cubic GaAl3P4 (P-43m), Cd dopant on a Ga site (Cd_Ga), ordered alloy by hybrid DFT (HSE06) (remark: this charge state isn't settled) → shortest Cd–P bond length, q = +1 2.49 angstrom, off-centre displacement of the Cd atom at charge +1 0.07 angstrom, shortest Cd–P bond length, q = 0 2.49 angstrom, off-centre displacement of the Cd atom at charge 0 0.06 angstrom, shortest Cd–P bond length, q = -1 2.51 angstrom, off-centre displacement of the Cd atom at charge -1 0.01 angstrom
alpha-quartz SiO2 (P3221), Mg on Si's site next to Sn on Si's site, charge -1, spin 1/2, about C1 symmetry, nucleus: Sn with 4 O at 1.90 to 1.93 Å, part of the defect, 1.93 Å from the atom with the most spin by DD-PBE0 on HSE06 geometries (remark: HSE06, which gave the structure, may spread the hole too far; the isotropic part lacks core polarization) → a_iso(¹¹⁹Sn) 535 MHz, ¹¹⁹Sn dipolar hyperfine coupling T (A∥ = a_iso + 2T) -12.6 MHz
GaN (P63mc) with P on 2.78% of the N sites (1.2×10²¹ cm⁻³), periodic array of neutral dopants, at the undoped r2SCAN lattice, no spin-orbit coupling by HSE06 on r²SCAN geometries (remark: not checked against measurements; the valence band edge is ill-defined) → calculated average energy of the dopant-induced band in the gap above Ev 0.24 eV, calculated lower edge of the impurity band (IB) in the bandgap relative to EV 0.12 eV, calculated in-gap impurity band top (VBM = 0) 0.38 eV, occupied fraction of the impurity-derived gap states 100 %, degree of localisation on P of the impurity band in the gap 22 %, contribution from the neighbours of P to the impurity band in the band gap 15 %
bare cubic TaN(100), distorted, surface N atom (bonded to 4 Ta, and to B of the adsorbate; 0.3 Å above the adsorbate-free surface's top heavy atom) beside intact adsorbed BF3, coverage 0.65 per nm² by RPBE ΔSCF on r²SCAN+rVV10 geometries (remark: its lab check passed, but had no case like this; the thin slab distorts; the surface is metastable, as it has a lower form; the slab is probably too thin, so it may be 0.4 eV off) → N 1s binding energy (referenced to the Fermi level, calibrated to one measured line) 397.85 eV, nitrogen 1s core-electron binding energy shift (ΔCEBE) from the same level in the substrate -0.60 eV
CH2CH2I adsorbed on Ru(0001) precovered with 2.9 PF3 per nm², 1.02 nm² cell by optB88-vdW//rev-vdW-DF2 (remark: the same calculation in rev-vdW-DF2 missed its lab check on clean surfaces; an adsorbed state may be short-lived) → formation energy referenced to gas-phase CH4, HI and H2 0.23 eV
freestanding anatase (I41/amd) TiO2 (101) slab with 6 cation layers, 2×1, no adsorbates, 2 Sc_Ti + 1 V_O / 39 Å², dopants in the outermost cation layer by r²SCAN+rVV10 (remark: this method missed its lab check) → Sc segregation energy relative to the central layer of the film, negative for favorable segregation -0.116 eV per Sc
clean Mo(110), Mo atom (bonded to 4 N, and to 3 Mo of the surface) of intact adsorbed Mo(NMe2)4, adsorbate coverage of 0.89 per nm² by RPBE ΔSCF on r²SCAN+rVV10 geometries (remark: its lab check passed, but had no case like this; partly dissociated, with a bond stretched by over 18%; less sure for a transition metal in a compound) → Mo 3d5/2 binding energy (referenced to the Fermi level, calibrated to one measured line) 228.21 eV, molybdenum 3d5/2 core-electron binding energy shift (ΔCEBE) from the same level in the substrate 0.31 eV
SiH3SiHSiH3 on the Si-terminated (111) surface of NiSi2 precovered with 15.6 Ni/nm², 1.15 nm² surface supercell by rev-vdW-DF2 (remark: this method missed its lab check on clean surfaces; the surface itself rearranges; an adsorbate has partly split; an adsorbed state may be short-lived) → formation energy relative to SiH4(g) and H2(g) -2.75 eV, ΔE_ads relative to the clean surface (positive = weaker adsorption) -1.90 eV
zinc blende ZnS (F-43m), Cl-H pair (Cl_S–H_i), q = 0 by DFT (r2SCAN) (remark: such values missed their lab check, which had only other elements) → initial-state Zn 2p BE shift vs. the perfect crystal (avg. of 2 atoms, 1.9 Å from defect center) -0.20 eV, initial-state Zn 2p BE shift vs. the perfect crystal (avg. of 2 atoms, 3.1 Å from defect center) 0.17 eV, initial-state S 2p BE shift vs. the perfect crystal (avg. of 4 atoms, 3.5 Å from defect center) -0.14 eV, initial-state Zn 2p BE shift vs. the perfect crystal (avg. of 2 atoms, 3.9 Å from defect center) -0.11 eV, initial-state S 2p BE shift vs. the perfect crystal (avg. of 3 atoms, 4.4 Å from defect center) 0.04 eV, initial-state ΔBE(S 2p) vs. defect-free crystal (single atom at r = 4.7 Å from defect center) -0.03 eV
ZrO2 (polar orthorhombic, No. 29) doped with Ge and Sn on 6.25% and 6.25% of the cation sites respectively, cell and ions relaxed to zero stress, single Zr28Ge2Sn2O64 SQS cell by hybrid DFT (HSE06) (remark: not checked against measurements; the polar phase is strongly distorted; uncertain, as one strain is very soft) → Hill-averaged bulk modulus 105 GPa, G_VRH 46 GPa
gaseous WO2F, name: fluorodioxotungsten by binary-encounter-Bethe (BEB) theory on G0W0 levels//ωB97X-D3(BJ) (remark: not checked against measurements) → total electron-impact ionization cross section Q_ion(100 eV) 8.56 Å², total electron-impact ionization cross section Q_ion(200 eV) 7.45 Å², total electron-impact ionization cross section Q_ion(500 eV) 4.73 Å², total electron-impact ionization cross section Q_ion(1000 eV) 2.96 Å²
α-Al2O3 (0001) (hydroxylated, bridging OH: 15.3 nm⁻²), Al atom (in C6H14AlO2; bonded to 2 O, and to 3 O of the surface) of the adsorbed product of the step O-H* + Al(OiPr)3 → O-Al(OiPr)2* + iPrOH, adsorbate coverage of 0.73 per nm² by PBEsol ΔSCF on r²SCAN+rVV10 geometries (remark: its lab check passed, but had no case like this; its calibration, in a metal, may not carry over; the product may have lower forms) → BE(Al 2p3/2) relative to E_vac of the surface prior to adsorption (single-line experimental calibration) 77.70 eV
strontium- and tungsten-codoped HfO2, space group Pbcn (No. 60), cation-site fractions 6.25% Sr and 6.25% W, cell and ions relaxed to zero stress, single Hf28Sr2W2O64 SQS cell by DFT-PBEsol (remark: not checked against measurements) → minimum pseudocubic lattice parameter 4.978 angstrom, middle pseudocubic lattice parameter 5.162 angstrom, longest edge of the pseudocubic cell 5.631 angstrom
w-AlN, Be-Zn pair (Be_Al–Zn_Al), charge +1, spin 3/2, about Cs symmetry, nucleus: Zn with 4 N at 1.91 to 2.17 Å, part of the defect, 5.13 Å from the atom with the most spin by r²SCAN on HSE06 geometries (remark: a lower, rearranged state exists; a state with opposed spins is lower; the ground state is unsure; the isotropic part lacks core polarization) → isotropic hyperfine coupling constant of ⁶⁷Zn -36.6 MHz, ⁶⁷Zn dipolar hyperfine coupling T (A∥ = a_iso + 2T) -1.26 MHz
reaction SiHCl3* → SiHCl2* + Cl* on Ni-terminated δ-Ni2Si(100) (axes b < a < c) precovered with 2.9 PF3 per nm², 1.05 nm² surface supercell by RPBE//rev-vdW-DF2 (remark: the layer rearranges into a higher form than its reference, and a lower one may exist; an adsorbed state may be short-lived; it may split as it lands; the reactant is unbound in this method, so this means little) → Ea from the adsorbed reactant 0.52 eV
Cl-covered Co(0001) at a coverage of 6.3 Cl atoms/nm², starting from the clean surface, surface unit cell of 0.63 nm² by r²SCAN+rVV10 → number of cleaved back bonds in the supercell 0
the gas-phase reaction Sc(OtBu)3 + NH3 → Sc(NH2)(OtBu)2 + tBuOH by transition-state theory on ωB97M-V//PBE0-D3(BJ) (remark: not checked against measurements; the saddle lies below the separated products; the reactants first form a complex; the barrier from the reactants' complex may be much higher) → log10 k_eff (s⁻¹) per molecule at 100 Pa co-reactant pressure and 200 °C -0.5, log10 k_eff (s⁻¹) per molecule at 100 Pa co-reactant pressure and 300 °C 1.0, log10 k_eff (s⁻¹) per molecule at 100 Pa co-reactant pressure and 400 °C 2.0
gaseous RhO(hfac)(CO), hfac: hexafluoroacetylacetonate by PW6B95-D3(BJ)//ωB97X-D3(BJ) (remark: the singlet is spin-contaminated, so the true gap may be twice this) → singlet energy relative to the triplet 31.8 kJ mol⁻¹
reaction Rh(acac)(cod)* → Rh(acac)* + cod* on Rh(211) precovered with 5.6 CH3 per nm², 1.78 nm² cell, acac: acetylacetonate, cod: 1,5-cyclooctadiene by optB88-vdW//rev-vdW-DF2 (remark: the same calculation in rev-vdW-DF2 missed its lab check on clean surfaces' barriers; the layer rearranges into a higher form than its reference, and a lower one may exist; a lower path may have been missed; DFT didn't follow the whole path) → Ea from the adsorbed reactant 3.00 eV, Ea,app (from the gas-phase reactant) 1.88 eV
CHC(C)CC on the mixed aluminum/ruthenium-terminated RuAl (110) surface by rev-vdW-DF2 (remark: this method missed its lab check) → formation energy relative to CH4(g) and H2(g) 7.54 eV
Si/Ti-terminated C54-TiSi2(131) with one Si atom 2.8 Å below the surface replaced by Br, a < b < c setting by r²SCAN+rVV10 on rescaled rev-vdW-DF2 geometries (remark: the same calculation in rev-vdW-DF2 missed its lab check on pure metals) → substitution energy ΔE_sub (Br source: HBr gas minus 0.5 H2, Si sink: solid Si) 1.98 eV, segregation energy ΔE_seg referenced to a like site 4.6 Å beneath the surface (negative values favour this site) 0.10 eV
W(CO)6 adsorbed on the clean La2O3(0001) surface of the hexagonal phase, not dissociated, surface concentration 0.83E14 cm-2 by ωB97M-V//r²SCAN+rVV10 (remark: not checked against measurements) → energy of adsorption, negative when adsorption is favorable -1.05 eV
aqueous-phase scission of the silicon–nitrogen bond in SiF3-N(CH3)2 (a molecular model for SiCN) by the OH⁻ ion, extra explicit waters: 3, etchant: 1 M, mechanism: associative by LC-ωPBE-D3(BJ)/SMD//B3LYP-D4 (remark: this method missed its lab check; ωB97M-V's Si-N barriers are far below those from measured etch rates) → free energy of activation ΔG_act (25 °C, max. rise from reactants or any prior minimum) 49.0 kJ mol⁻¹, lg(k/s⁻¹) per bond from Eyring theory at 25 °C and c(etchant) = 1 mol/L 4.2
HF/HCl cleavage of the Si-O bond in Si(OH)F2-OH in water, 3 extra explicit H2O, [preassociated etchant] = 1 M, associative mechanism by r²SCAN-D4/SMD//B3LYP-D4 (remark: this method missed its lab check) → Gibbs free energy of the reactant complex relative to the separated reactants at 25 °C 11.1 kJ mol⁻¹, G(TS1) − G(separated reactants) for Si–F bond formation with H transfer at 25 °C 37.4 kJ mol⁻¹, free-energy difference at 25 °C (first intermediate, an adduct, minus separated reactants) 12.0 kJ mol⁻¹, ΔG(separated reactants → TS2) at 25 °C (H transfer) 23.0 kJ mol⁻¹, relative free energy at 25 °C of the adduct formed as the second intermediate, with the sum of the isolated reactants set to zero 6.3 kJ mol⁻¹, G(TS3, Si-O breaking) − ΣG(isolated reactants) at 25 °C 20.2 kJ mol⁻¹